## tetragonal potassium magnesium chloride K₂MgCl₄(100) (I4/mmm), 12.3 Å film
HSE06@PBE results
electron affinity: 1.45 eV

## W3MoSe8 (Pmm2), Br substituting for Se (site 1 of 4), 1 in 16
PBE+D3(BJ) results
remark: doubtful
total spin moment per cell: 0.164 μ_B
maximum spin magnetic moment on a single atom: 0.034 μ_B

## hexagonal rhenium carbide Re₂C(10-10) (P6₃/mmc), 5.0 Å film
PBEsol+SOC results
WF: 4.87 eV

## cubic scandium gallium aluminum nitride ScGaAl₆N₈ (F-43m)
DFT-HSE06 results
computed electronic band gap: 4.62 eV

## orthorhombic In₃P₂As (Pmm2), tin atom occupying a phosphorus lattice site (site 3 of 3), 1 in 8
revTPSS results
remark: doubtful: the moment doesn't fit the electron count, so bands are partly filled on this k-mesh
computed HOMO-LUMO energy gap ΔEHL: 0.000 eV

## SrIrP (P213), neutral Ir vacancy, 24-atom cell, from the pure elements
PET-MAD-S 1.6 (machine-learned potential) results
formation energy E_f: 1.82 eV

## rhombohedral HgZnSeTe (R3m)
Stillinger-Weber (force field) results
elastic stiffness c44: 20.03 GPa

## orthorhombic Ag₄SSe (Amm2)
DFT-PBE results
lattice constant a: 7.915 Å
length of lattice vector b: 4.651 Å
unit-cell parameter c: 7.712 Å

## hexagonal close-packed nickel(0001), 22.1 Å film
DFT-PBEsol results
WF: 5.22 eV
expt.: Ni (Fm-3m): work function 4.9 eV (photoelectric)

## trigonal scandium gallium nitride ScGaN₂(11-20) (P3m1), 10.2 Å film
DFT-PBEsol results
computed minimum direct energy gap: 1.929 eV

## orthorhombic SiGe(001) (Pnma), 6.8 Å film, hydrogen-capped
HSEsol results
electron affinity: 3.45 eV

## monoclinic Ti-W-Al compound TiWAl₆ (C2/m), neutral aluminum vacancy (next to 8 Al, 3 Ti and 1 W), 24-atom cell
DFT-PBE results
density of states N(E) averaged over approximately EF ± 0.4 eV: 0.402 states/eV per atom

## monoclinic Pd₂Pt₂GeSi₃ (Pm)
DFT-PBE results
remark: doubtful: it includes the strain energy of another functional's geometry
ΔH_mix relative to Pt₄GeSi₃ (Pm) and Pd₄GeSi₃ (Pm): -8.761 meV atom⁻¹

## rhombohedral V₂CO (R-3m)
PET-OMat-S (machine-learned potential) results
minimum optical phonon frequency ω_min at the Γ point (imaginary modes negative): 181.3 1/cm

## β-trilithium antimonide, neutral antimony vacancy, 32-atom cell
PBE0 results
remark: doubtful
computed max. energy gap near EF: 0.385 eV
total spin moment per cell: 1 μ_B
expt.: undoped Li3Sb (β, Fm-3m): band gap 1.25 eV

## orthorhombic lead germanide PbGe₇ (Pmm2), antimony atom occupying a germanium lattice site (site 4 of 5), 1 in 28
DFT-PBEsol results
energy of substitution: 0.47 eV